Computed values

HSE06 (partly with r2SCAN force constants) + T-matrix and Boltzmann transport predicts that a P-for-N substitution in beta-trisilicon tetranitride (space group P6_3/m, No. 176) (6h N site, charge +1, 1 unpaired electron, no free-carrier scattering, 1e20 defects/cm³, averaged over directions) (remark: the same calculation in r2SCAN missed its lab check on dopants that give free carriers; the defect's scattering is probably a little low; leaves out scattering by the defect's spin or reorientation; this method makes the pure crystal's conductivity far too high) has a lattice thermal conductivity κ_L at room temperature including only the force-constant perturbation of the defect of 83.2 W m-1 K-1.
PBEsol (partly with r2SCAN force constants) + T-matrix and Boltzmann transport predicts that a Ge-for-Ga substitution in gallium monophosphide (GaP) (charge state +1, free-carrier scattering neglected, defect concentration 1 × 10²⁰ cm⁻³) (remark: the same calculation in r2SCAN missed its lab check on dopants that give free carriers; the defect's scattering is probably a little low) has a lattice thermal conductivity κ_L at room temperature including only the force-constant perturbation of the defect of 87.5 W m-1 K-1.
HSE06 (partly with r2SCAN force constants) + T-matrix and Boltzmann transport predicts that a Ru-for-Ga substitution in gallium mononitride (GaN) (direction-averaged, q = +1, n_def = 1e20 cm⁻³, carrier-phonon scattering not included) (remark: the same calculation in r2SCAN missed its lab check on dopants that give free carriers; from a small supercell, whose images affect the defect strongly) has a lattice thermal conductivity at room temperature with defect scattering from the mass difference only of 193 W m-1 K-1.
PBEsol (partly with r2SCAN force constants) + T-matrix and Boltzmann transport gives a Cd-for-Al substitution in α-aluminum(III) oxide (space group R-3c, No. 167) (charge state -1, free-carrier scattering neglected, defect concentration 1 × 10²⁰ cm⁻³) (remark: the same calculation in r2SCAN missed its lab check on dopants that give free carriers; the defect's scattering is probably a little low; may not be converged in the phonon mesh) a phonon thermal conductivity normal to the c-axis at room temperature of 26.0 W m-1 K-1 and a lattice thermal conductivity along the c axis at room temperature of 26.3 W m-1 K-1.
r2SCAN + T-matrix and Boltzmann transport predicts that interstitial B in 4H-SiC (space group P63mc) (4H polytype, charge +1, no free-carrier scattering, 1e20 defects/cm³) (remark: this method missed its lab check on dopants that give free carriers; the defect's scattering is probably a little low) has a phonon thermal conductivity normal to the c-axis at room temperature of 281 W m-1 K-1 and a lattice thermal conductivity along the c axis at room temperature of 247 W m-1 K-1.
r2SCAN + T-matrix and Boltzmann transport gives C on B's site in BN (space group F-43m) (charge +1, no free-carrier scattering, 1e20 defects/cm³) (remark: this method missed its lab check on dopants that give free carriers; the defect's scattering is probably a little low) a lattice thermal conductivity κ_L at room temperature including only the force-constant perturbation of the defect of 769 W m-1 K-1.
r2SCAN + T-matrix and Boltzmann transport predicts that an In-for-Ga substitution in gallium(III) antimonide (GaSb) (neutral, defect concentration 1 × 10²⁰ cm⁻³) (remark: this method missed its lab check) has a lattice thermal conductivity at room temperature with defect scattering from the mass difference only of 31.6 W m-1 K-1 and a lattice thermal conductivity κ_L at room temperature including only the force-constant perturbation of the defect of 31.9 W m-1 K-1.
PBEsol (partly with r2SCAN force constants) + T-matrix and Boltzmann transport gives interstitial Cu in zinc-blende GaAs (space group F-43m) (charge +1, no free-carrier scattering, 1e20 defects/cm³) (remark: the same calculation in r2SCAN missed its lab check on dopants that give free carriers; the defect's scattering is probably a little low; rough, as an atom is too loosely held to be harmonic; rough, as it relaxed to another structure than r2SCAN's; that move may be an artifact of one k-point) a lattice contribution to thermal conductivity at room temperature including boundary scattering with L_b = 20 nm of 4.76 W m-1 K-1, a lattice contribution to thermal conductivity at room temperature including boundary scattering with L_b = 100 nm of 8.56 W m-1 K-1 and a lattice contribution to thermal conductivity at room temperature including boundary scattering with L_b = 1000 nm of 13.1 W m-1 K-1.
HSE06 (partly with r2SCAN force constants) + T-matrix and Boltzmann transport predicts that Sn on Zn's site in ZnInGaO4 (space group R3m) (ordered model, charge +2, no free-carrier scattering, averaged over directions) (remark: the same calculation in r2SCAN missed its lab check on dopants that give free carriers; the defect's scattering is probably a little low; the real, disordered material conducts heat much less well) has a lattice thermal conductivity κ_L (300 K, 1e17 defects/cm³) of 25.4 W m-1 K-1, a lattice thermal conductivity κ_L (300 K, 1e18 defects/cm³) of 25.4 W m-1 K-1, a lattice thermal conductivity κ_l (300 K, 1e19 defects/cm³) of 24.9 W m-1 K-1, a lattice thermal conductivity (LTC) with 1 × 10^20 defects/cm^3 at room temperature of 22.0 W m-1 K-1 and a κ_ph (T = 300 K, n_def = 1 × 10²¹ cm⁻³) of 13.9 W m-1 K-1.
r2SCAN + T-matrix and Boltzmann transport predicts that a C-for-Zn substitution in zinc monoxide (ZnO) (defect charge +2, C in a relaxed off-site position, scattering by free carriers excluded, 1e20 defects per cm³, mean over crystal directions) (remark: this method missed its lab check on dopants that give free carriers; the defect's scattering is probably a little low; rough, as an atom is too loosely held to be harmonic) has a lattice contribution to thermal conductivity at room temperature including boundary scattering with L_b = 20 nm of 7.11 W m-1 K-1, a lattice contribution to thermal conductivity at room temperature including boundary scattering with L_b = 100 nm of 10.1 W m-1 K-1 and a lattice contribution to thermal conductivity at room temperature including boundary scattering with L_b = 1000 nm of 12.5 W m-1 K-1.
HSE06 (partly with r2SCAN force constants) + T-matrix and Boltzmann transport predicts that a Nb-for-Mg substitution in magnesium monoxide (MgO) (charge state 0, 3 unpaired spins, defect concentration 1e20 cm⁻³) (remark: the same calculation in r2SCAN missed its lab check; leaves out scattering by the defect's spin or reorientation) has a lattice contribution to thermal conductivity at room temperature including boundary scattering with L_b = 20 nm of 16.7 W m-1 K-1, a lattice contribution to thermal conductivity at room temperature including boundary scattering with L_b = 100 nm of 25.2 W m-1 K-1 and a lattice contribution to thermal conductivity at room temperature including boundary scattering with L_b = 1000 nm of 33.1 W m-1 K-1.
PBEsol (partly with r2SCAN force constants) + T-matrix and Boltzmann transport gives Hf on Si's site in diamond cubic Si (space group Fd-3m) (neutral, Hf relaxed off the site) (remark: the same calculation in r2SCAN missed its lab check; from a small supercell, whose images affect the defect strongly) a lattice thermal conductivity κ_L (300 K, 1e17 defects/cm³) of 129 W m-1 K-1, a lattice thermal conductivity κ_L (300 K, 1e18 defects/cm³) of 117 W m-1 K-1, a lattice thermal conductivity κ_l (300 K, 1e19 defects/cm³) of 84.3 W m-1 K-1 and a lattice thermal conductivity (LTC) with 1 × 10^20 defects/cm^3 at room temperature of 38.0 W m-1 K-1.
HSE06 (partly with r2SCAN force constants) + T-matrix and Boltzmann transport predicts that As on Ga's site in beta-Ga2O3 (space group C2/m) (octahedral Ga site, charge +2, no free-carrier scattering, 1e20 defects/cm³, averaged over directions) (remark: the same calculation in r2SCAN missed its lab check on dopants that give free carriers; the defect's scattering is probably a little low) has a lattice contribution to thermal conductivity at room temperature including boundary scattering with L_b = 20 nm of 5.22 W m-1 K-1, a lattice contribution to thermal conductivity at room temperature including boundary scattering with L_b = 100 nm of 8.28 W m-1 K-1 and a lattice contribution to thermal conductivity at room temperature including boundary scattering with L_b = 1000 nm of 12.4 W m-1 K-1.
r2SCAN + T-matrix and Boltzmann transport predicts that Si on In's site in zinc-blende InP (space group F-43m) (charge +1, no free-carrier scattering, 1e20 defects/cm³) (remark: this method missed its lab check on dopants that give free carriers; the defect's scattering is probably a little low) has a lattice thermal conductivity κ_L at room temperature including only the force-constant perturbation of the defect of 39.0 W m-1 K-1.
PBEsol (partly with r2SCAN force constants) + T-matrix and Boltzmann transport predicts that Co on Al's site in wurtzite AlN (space group P63mc) (charge -1, 3 unpaired electrons, no free-carrier scattering, 1e20 defects/cm³, averaged over directions) (remark: the same calculation in r2SCAN missed its lab check on dopants that give free carriers; leaves out scattering by the defect's spin or reorientation) has a lattice thermal conductivity at room temperature with defect scattering from the mass difference only of 200 W m-1 K-1.
PBEsol (partly with r2SCAN force constants) + T-matrix and Boltzmann transport gives a Fe-for-Hf substitution in baddeleyite-type hafnium(IV) oxide (charge state -1, 5 unpaired electrons, free-carrier scattering neglected, defect concentration 1 × 10²⁰ cm⁻³, directionally averaged) (remark: the same calculation in r2SCAN missed its lab check on dopants that give free carriers; the defect's scattering is probably a little low; leaves out scattering by the defect's spin or reorientation; the host's anharmonic force constants fit less well than usual) a lattice contribution to thermal conductivity at room temperature including boundary scattering with L_b = 20 nm of 4.96 W m-1 K-1, a lattice contribution to thermal conductivity at room temperature including boundary scattering with L_b = 100 nm of 7.57 W m-1 K-1 and a lattice contribution to thermal conductivity at room temperature including boundary scattering with L_b = 1000 nm of 10.4 W m-1 K-1.
r2SCAN + T-matrix and Boltzmann transport predicts that a Hf-for-Al substitution in aluminium arsenide (AlAs) (defects of charge +1, ignoring scattering from mobile carriers) (remark: this method missed its lab check on dopants that give free carriers; the defect's scattering is probably a little low) has a lattice thermal conductivity κ_L (300 K, 1e17 defects/cm³) of 99.6 W m-1 K-1, a lattice thermal conductivity κ_L (300 K, 1e18 defects/cm³) of 93.2 W m-1 K-1, a lattice thermal conductivity κ_l (300 K, 1e19 defects/cm³) of 66.4 W m-1 K-1, a lattice thermal conductivity (LTC) with 1 × 10^20 defects/cm^3 at room temperature of 28.1 W m-1 K-1 and a κ_ph (T = 300 K, n_def = 1 × 10²¹ cm⁻³) of 9.11 W m-1 K-1.
PBEsol (partly with r2SCAN force constants) + T-matrix and Boltzmann transport gives an Y-for-Sn substitution in tetragonal rutile tin(IV) oxide (direction-averaged, q = -1, n_def = 1e20 cm⁻³, carrier-phonon scattering not included) (remark: the same calculation in r2SCAN missed its lab check on dopants that give free carriers; the defect's scattering is probably a little low) a lattice thermal conductivity κ_L at room temperature including only the force-constant perturbation of the defect of 32.2 W m-1 K-1.
HSE06 (partly with r2SCAN force constants) + T-matrix and Boltzmann transport gives a Mg-for-Ge substitution in zinc-blende GeSi (modeled as ordered, charge state q = -2, no phonon scattering by electrons or holes) (remark: the same calculation in r2SCAN missed its lab check on dopants that give free carriers; the change in the bonds probably reaches beyond the atoms calculated; the real, disordered material conducts heat much less well) a lattice thermal conductivity κ_L (300 K, 1e17 defects/cm³) of 132 W m-1 K-1, a lattice thermal conductivity κ_L (300 K, 1e18 defects/cm³) of 129 W m-1 K-1, a lattice thermal conductivity κ_l (300 K, 1e19 defects/cm³) of 107 W m-1 K-1, a lattice thermal conductivity (LTC) with 1 × 10^20 defects/cm^3 at room temperature of 54.5 W m-1 K-1 and a κ_ph (T = 300 K, n_def = 1 × 10²¹ cm⁻³) of 19.0 W m-1 K-1.
HSE06 (partly with r2SCAN force constants) + T-matrix and Boltzmann transport gives Te on a lattice site in carbon (C) (space group Fd-3m, No. 227) (defects of charge +2, ignoring scattering from mobile carriers) (remark: the same calculation in r2SCAN missed its lab check on dopants that give free carriers; from a small supercell, whose images affect the defect strongly) a lattice thermal conductivity κ_L (300 K, 1e17 defects/cm³) of 2570 W m-1 K-1, a lattice thermal conductivity κ_L (300 K, 1e18 defects/cm³) of 2350 W m-1 K-1, a lattice thermal conductivity κ_l (300 K, 1e19 defects/cm³) of 1550 W m-1 K-1 and a lattice thermal conductivity (LTC) with 1 × 10^20 defects/cm^3 at room temperature of 498 W m-1 K-1.
PBEsol (partly with r2SCAN force constants) + T-matrix and Boltzmann transport predicts that Zn on Be's site in wurtzite BeO (space group P63mc) (neutral, 1e20 defects/cm³, averaged over directions) (remark: the same calculation in r2SCAN missed its lab check) has a lattice thermal conductivity at room temperature with defect scattering from the mass difference only of 194 W m-1 K-1 and a lattice thermal conductivity κ_L at room temperature including only the force-constant perturbation of the defect of 242 W m-1 K-1.
r2SCAN + T-matrix and Boltzmann transport predicts that the Fe interstitial in bixbyite diindium trioxide (q = +3, 2S = 5, no scattering by free electrons or holes) (remark: this method missed its lab check on dopants that give free carriers; the defect's scattering is probably a little low; leaves out scattering by the defect's spin or reorientation; rough, as it's largely extrapolated to long waves) has a κ_ph (T = 300 K, n_def = 1 × 10²¹ cm⁻³) of 2.76 W m-1 K-1.